Calculated properties

At the DFT (PBEsol) level, P on Pt's site at the 1/2⟨110⟩ 60° dislocation in Pt [Fm-3m] (Burgers vector 1/2⟨110⟩, line along ⟨110⟩, glide plane (111), one defect per 8.3 Å of line) (remark: the same calculation in r2SCAN missed its lab check in other metals) shows a dislocation binding energy E_b (E_b > 0 means attraction) of 1.51 eV. At the ωB97M-V//r2SCAN+rVV10 level, the reaction Al* + F* + Ga(NMe2)3(g) → Al(NMe2)* + GaF(NMe2)2(g) at a top Al atom (originally bonded to 6 F) on α-AlF3(01-12) at its sixfold site (1.92 nm² cell) (remark: not checked against measurements) shows a ΔE_rxn for the ligand-uptake step of 0.43 eV. At the DFT (PBEsol) level, the band of the antisymmetric Hf-O stretch of O bonded to two Hf (one mode per cell) at the reacting site after the step O-H* + Hf(OMe)4 → O-Hf(OMe)3* + MeOH on hydroxylated monoclinic HfO2(-111), with 2.3 terminal OH and 2.3 bridging OH per nm² (1.3 nm² cell) (remark: the product may have lower forms) shows an average interatomic distance in the bonds that stretch of 1.932 angstrom. According to G0W0@ωB97X-D3(BJ)//ωB97X-D3(BJ), gaseous MoCl3(OtBu) (name: (tert-butoxo)trichloromolybdenum) (remark: not checked against measurements) has a binding energy of occupied level 13, counted from the highest, with levels of like energy grouped of 13.1 eV, a binding energy of occupied level 14, counted from the highest, with levels of like energy grouped of 13.5 eV, a binding energy of occupied level 15, counted from the highest, with levels of like energy grouped of 13.8 eV, a binding energy of occupied level 16, counted from the highest, with levels of like energy grouped of 14.1 eV, a binding energy of occupied level 17, counted from the highest, with levels of like energy grouped of 14.9 eV and a binding energy of occupied level 18, counted from the highest, with levels of like energy grouped of 16.3 eV. According to ωB97X-D3(BJ), Sc(N(CH3)2)3 + BH3 → ScH(N(CH3)2)2 + BH2N(CH3)2 (gas phase) has a length of the first reactant's scandium–nitrogen bond undergoing reaction of 2.00 angstrom, a Mayer bond order of the reacting Sc-N bond in the first reactant of 0.88, a net charge on the Sc atom in reactant 1 by Hirshfeld partitioning of 0.68 e, a R_B–H (reacting bond in reactant 2) of 1.20 angstrom, a Mayer bond order (MBO) of the reactive B–H bond in the second reactant of 0.98 and a Hirshfeld charge on B in the second reactant of 0.18 e. According to HSE06 on r2SCAN geometries, an In atom (bonded to 6 O at 2.08 to 2.30 Å) in a-InGaZnO (In:Ga:Zn = 4:1:1) (pristine, quenched model 7) (remark: such values missed their lab check, which had only other elements; a learned potential made the glass) has a QCC C_Q for In-115 of 144 MHz. According to CCSD(T) with measured sublimation enthalpies and rev-vdW-DF2's formation energy of the solid, the reaction 5 Ti(C6H6)2(g) + 12 SiHCl3(g) → Ti5Si3(s) + 10 C6H6(g) + 9 SiCl4(g) + 6 H2(g) has an enthalpy of reaction at 298 K of -5.54 eV. According to DD-r2SCAN, La-site Si in A-La2O3 (total magnetization (μB): 0 for q = +1, 1 for q = 0) (remark: one charge is never the lowest (negative U); depends on the cell's size; the host also self-traps holes; such values missed their lab check) has a vertical emission energy for recombination of a valence band hole with the defect in charge state 0 of 4.12 eV. According to r2SCAN+rVV10, the etch step *GaCl + Cl2(g) → *GaCl-Cl + Cl (on 1 As), where Cl is shared with Ga (Cl2 splitting its Cl-Cl bond; once the site has reacted with 1 Cl2) on bare (110)-oriented GaAs substrate (lateral cell size: 1.35 nm²) has an outward dipole moment of the cell with the products adsorbed, relative to the unreacted surface of -0.02 e Å. At the non-spin-polarized r2SCAN+rVV10//rev-vdW-DF2 level, the reaction NH* + O* → OH* + N* on Ni2Al3(10-11) (remark: the same calculation in rev-vdW-DF2 missed its lab check; these minima needn't be the lowest) shows a forward E_b with the local minimum just ahead of the TS on the path as initial state of 0.667 eV and a reverse E_a from the product-side minimum next to the TS of 1.720 eV. According to HSE06 hybrid DFT, interstitial Ar in BN [F-43m] (in the lowest form on its migration path) (remark: a rival form or path lies close; not checked against measurements) has a P_min (q = 0), lowest principal value of the elastic dipole tensor P_ij (P > 0 for expansion) of 19.6 eV, a P_2 (q = 0), elastic dipole tensor eigenvalue with P_1 ≤ P_2 ≤ P_3 (positive for expansion) of 19.6 eV and an elastic dipole tensor, max. principal value (q = 0, > 0 for expansion) of 104.5 eV. According to r2SCAN with HSE06 band edges, Ti-site Au in tetragonal BaTiO3 (dopant-favourable growth limit, (Δμ_Au, Δμ_Ti) = (0, -8.88) eV with respect to the elements) (remark: the perfect host is probably unstable at 0 K; not checked against measurements) has a defect formation energy at the valence band maximum (q = +1) of 0.72 eV, a defect formation energy at the valence band maximum (q = 0) of 2.13 eV, a defect formation energy at the valence band maximum (q = -1) of 3.49 eV, a defect formation energy at the valence band maximum (q = -2) of 5.74 eV, a defect formation energy at the valence band maximum (q = -3) of 8.45 eV and an E_form (E_F at midgap) of 1.83 eV. According to ωB97M-V/SMD//B3LYP-D4, the oxidation of the Si-Si bond of Si(OH)F-Si by H2O2 with NH3 in water, on an edge of a ten-atom silicon cage capped with H as on a (100) face (cluster model) (3 extra explicit H2O, preassociated etchant at 1 mol/L, multistep oxidation) (remark: this method missed its lab check; a lower path may exist) has a ΔG‡ component at 25 °C from the electronic energy in vacuum of -25.0 kJ/mol, a continuum solvation contribution to the Gibbs energy of activation at 25 °C of 0.1 kJ/mol, a contribution of the zero-point energy change to the free energy of activation at 25 °C of 3.2 kJ/mol, a thermal enthalpy contribution to the Gibbs free energy of activation at 25 °C of 2.8 kJ/mol and a -TΔS term in the Gibbs free energy barrier at 25 °C of 51.8 kJ/mol. According to DD-PBE0 on HSE06 geometries, a Mg–Hf defect pair (Mg_Si–Hf_Si) in beta-Si3N4 [P63/m] (charge -1, spin 1/2, about Cs symmetry, nucleus: N with 3 Si at 1.72 to 1.74 Å, 2.73 Å from the atom with the most spin, mean of 2 alike) has an a_iso(¹⁴N) of 1.81 MHz, a nitrogen-14 anisotropic hyperfine parameter (A∥ − a)/2 of 1.28 MHz, a C_Q(¹⁴N) of -2.31 MHz and a spin density integrated over the atom's Voronoi cell of 0.018 electrons. At the PBEsol ΔSCF on r2SCAN geometries level, F on S's site next to Se on S's site in 2H-MoS2 [P63/mmc] (2H polytype, at the measured lattice, charge +1, atom: Se with 3 Mo at 2.51 to 2.53 Å, 6 S at 3.15 to 3.24 Å and 1 F at 3.18 Å, part of the defect) (remark: such values missed their lab check, which had only other elements) shows a Se 3d core-level shift with respect to Se_S in the 0 charge state of 0.39 eV. According to DFT (PBEsol), the band of the C-C stretch of CH3 bonded to C (2 modes per cell) at the reacting site after the step ZnEt2 → ZnEt* + Et* on bare Rh(111) (1.0 nm² cell) (remark: such values missed their lab check in r2SCAN+rVV10; the product may have lower forms) has an intensity-weighted band center in the harmonic approximation of 1014 cm⁻¹. According to rev-vdW-DF2, surface decomposition of SiBrI2* to SiBrI* + I* on the Si termination of Mo5Si3(110) (remark: not checked against measurements) has a surface reaction energy ΔE, each adsorbate in its own cell of -0.93 eV. According to PBE0-D3(BJ)//ωB97X-D3(BJ), the reactant complex of the gas-phase oxidative addition MoHCp(CO)2 + HCl → MoH2CpCl(CO)2 (calculated as a singlet) (remark: not checked against measurements) has an enthalpy relative to the separated reactants at 298 K of -58.4 kJ/mol. According to HSE06 hybrid DFT, an O atom (bonded to 1 O at 1.45 Å and 2 Al at 1.93 to 1.99 Å; 2.8 Å from the defect's centre; 2.2 Å into the amorphous Al2O3 from the interface) at interstitial O (charge 0; 1.4 Å into the amorphous Al2O3 from the interface) in a stack of amorphous Al2O3 on an amorphous InGaZn4O7 substrate (remark: one small model of the interface; includes a wider rearrangement of the stack; atoms move off their sites) has an IAO partial charge on O in the ground state of -0.42 e. At the PBEsol on r2SCAN geometries level, the recoil ejection of OH from the surface of hydroxylated anatase TiO2(001), with 4.7 terminal OH per nm² (surface-normal impulse toward the vacuum on all of OH, linked to the slab by 1 O–Ti bond, its O located 0.75 Å below the uppermost atom, 1.28 nm² cell at 0 K) (remark: not checked against measurements) shows a rigid separation energy of neutral OH from the surface (no atoms relaxed) of 5.58 eV. According to r2SCAN meta-GGA, C-site Be in Mo2C [Pbcn] (chemical-potential range limited by precipitation of the pure elements or by vacancies forming spontaneously, without other compounds as competing phases) (remark: not checked against measurements) has a Be impurity formation energy in the Mo-rich limit, referenced to bulk Be of 1.45 eV and a Be impurity formation energy in the C-rich limit, referenced to bulk Be of 1.95 eV. At the r2SCAN + Landauer transport level, phosphorus at a Σ7 (321)[-111] symmetrical tilt grain boundary in face-centered cubic copper (occupying Cu lattice sites, 4.18 solutes per nm²) (remark: this method missed its lab check on pure metals' clean boundaries; may not be converged) shows a solute-induced increase in specific grain boundary resistance of 0.366 fΩ m², a resistance–area product (RA) of 0.522 fΩ m², a 1 − T̄ (T̄ = mean electron transmission probability) of 37.4 % and a ballistic Landauer conductance per unit area of 0.7156 ×10¹⁵ S/m². According to RPBE//rev-vdW-DF2, the reaction CH3CH(CH3)NC(CH2)NC(CH2)CH3* → CH3C(CH2)NC(CH2)NC(CH3)CH3* + H* on Al/Cu-terminated η2-CuAl(001) (axes b < c < a) (remark: not checked against measurements) has a surface reaction energy ΔE, each adsorbate in its own cell of 0.74 eV. According to HISS, an O dangling bond (backed by one Si) with added OH near the interface of SiO2 on Si(001) (model 2) (at a depth of 3.8 Å in amorphous SiO2 from interface 2) (remark: one site in one model; shallow levels aren't counted; a lower structure may be missing) has a thermodynamically stable charge state across the entire band gap of Si of 0.00 e. According to RPBE-D3//r2SCAN+rVV10, atomic N adsorbed on fluorinated bixbyite Y2O3(111), with 9.3 F per nm² (adsorbate loading of 0.52 per nm²) (remark: not checked against measurements; one of several forms of this termination; a bond of the surface opens) has an E_ads (negative for stable adsorption) of -1.61 eV and an energy of adsorption from half an isolated N2 molecule of 3.45 eV. At the HSE06 ΔSCF level, a Hf atom (bonded to 6 O at 2.02 to 2.23 Å; 3.3 Å from the defect's centre; 0.6 Å into the amorphous HfO2 from the interface) at an O vacancy with added N (charge +5; 1.6 Å into the amorphous In2O3 from the interface) in a stack of amorphous HfO2 on amorphous In2O3 (remark: atoms' shifts narrowly missed their lab check; one small model of the interface; includes a wider rearrangement of the stack; atoms move off their sites; the frozen core made Hf's shifts 21% too large in test molecules) shows a Hf 4f core-level shift with respect to the mean binding energy in the interior of a-HfO2 without the defect of 0.60 eV. At the PBEsol + Kubo-Greenwood level, randomly distributed substitutional Nb on Sc sites in Al3Sc [Pm-3m] (5.8 defects per 100 lattice sites, i.e. 23% of the Sc sublattice, static lattice, directionally averaged) shows a ρ_0 of 28.6 micro-ohm cm and a specific residual resistivity of the defects ρ_0/c of 5.0 μΩ cm per % of sites. At the HISS level, Zn on Al's site next to interstitial H in wurtzite AlN [P63mc] (net spin 1 μB at charge +1 and 0 μB at charge 0) (remark: such values missed their lab check) shows a PL FWHM (0 K, electron capture, initial charge +1) of 0.56 eV. At the rev-vdW-DF2 level, the reaction Ru(C2H5)Cp(CO)2* → Ru(cyclo[CCHCHCHCH])(C2H5)(CO)2* + H* on Ru(0001) precovered with 5.0 O per nm² (periodic surface cell of 1.59 square nanometres) (remark: this method missed its lab check on clean surfaces' barriers) shows a forward barrier E_a,fwd, referenced to the adsorbed reactant of 0.49 eV. According to r2SCAN on HSE06 geometries, Be on Si's site next to S on C's site in 4H-SiC [P63mc] (4H polytype, charge +1, spin 1/2, on the hexagonal site of Si and the quasi-cubic site of C, about C1 symmetry, nucleus: C with 4 Si at 1.88 to 1.90 Å, 2.97 Å from the atom with the most spin) (remark: in a test radical the isotropic part was over 25% off the all-electron value) has an isotropic ¹³C hyperfine coupling constant of 15.1 MHz and an axial component b of the carbon-13 hyperfine tensor (A∥ = a + 2b) of 7.77 MHz. According to DFT (PBEsol), the band of the C-C stretch of CH2 bonded to two C (mixed with the bend of CH bonded to two C and Ir; the 4th highest in wavenumber of 4 such; one mode per cell) at the reacting site after the step O-H* + Ir(EtCp)(cod) → O-Ir(cod)* + EtCpH (cod = 1,5-cyclooctadiene) on hydroxylated α-cristobalite SiO2(101) (single silanols, 4.9 OH/nm²) (slab model with a cell area of 1.6 nm²) (remark: such values missed their lab check in r2SCAN+rVV10; another conformer than in r2SCAN+rVV10; the product may have lower forms) has a wave number (harmonic) of 787 cm⁻¹. According to r2SCAN meta-GGA, an O atom (bonded to 1 In and 2 Ga; 3.14 Å from the defect) at an O vacancy holding one H (charge -1; as H on metal; the missing O was bonded to 1 In and 3 Ga; nearest metals Ga at 1.4 Å, Ga at 2.0 Å, Ga at 2.3 Å, In at 3.1 Å and Ga at 3.3 Å) in amorphous In-Ga oxide (In:Ga = 1:2) (remark: such values missed their lab check; a learned potential made the glass; metals trap two of the electrons, and in HSE06 such forms are almost never as stable as charge +1) has a ¹⁷O QCC (C_Q) of -3.76 MHz and an electric field gradient asymmetry parameter of 0.85.